cubic Mo3Cu (Pm-3n)
functional: PBEsol
Hill shear modulus: 108.2 GPa
Young's modulus (Voigt–Reuss–Hill average): 284.6 GPa
C11: 480.2 GPa
C12: 145.9 GPa
C44: 80.23 GPa
Poisson's ratio from the Hill-averaged bulk and shear moduli: 0.316

trigonal Na2CdSTe (P3m1), [1-100], [0001] shear strain component = +1.12%
functional: MACE-MPA-0 (machine-learned potential)
remark: without LO-TO splitting
highest phonon wavenumber at q = 0 (without LO–TO splitting): 229 cm⁻¹

cubic Ba2AlNbO6 (Fm-3m), uniaxial strain ε = +1% along [111]
functional: r2SCAN
lattice parameter a: 7.993 Å
density: 6.382 g/cm3
average nearest-neighbor distance: 2.151 Å
shortest center-to-vertex distance in the Al coordination polyhedron: 1.980 Å
maximum distance from Al to its first-shell neighbors: 1.980 Å
average transverse strain: -0.186 %

orthorhombic Ti3Ru4Al (Pmmm)
functional: LAK
DOS within ~0.2 eV of E_F: 0.353 states/eV per atom